First-principles data

Calculations on a primary Si recoil in SiO2 (alpha-quartz phase, 4 bonds to O, simulation cell of 180 atoms at 0 K, initial velocity roughly 3° from [11-20] and 56° from head-on to a bonded neighbour, Si atom 4.9 Å forward along that line and 0.3 Å off it) with r2SCAN molecular dynamics (remark: this method missed its lab check in oxides; from the kinematics of one head-on collision with a free atom) yield a minimum xenon ion kinetic energy to reach the recoil threshold for any stable defect of 58.9 eV and a minimum electron kinetic energy to reach the recoil threshold for any residual lattice damage of 331 keV.
With r2SCAN molecular dynamics, we obtain for a recoiling Ga atom in GaN (P63mc) (wurtzite structure, bonded to 4 N, 192-atom cell at 0 K, kicked along [0.91 -0.22 -0.69 -1], 48° from pointing at a bonded neighbour, on a line that passes 0.9 Å from the N atom 4.5 Å ahead) (remark: not checked against measurements; from the kinematics of one head-on collision with a free atom) a minimum xenon ion kinetic energy to reach the recoil threshold for any stable defect of 31.3 eV and a minimum electron kinetic energy to reach the recoil threshold for any residual lattice damage of 577 keV.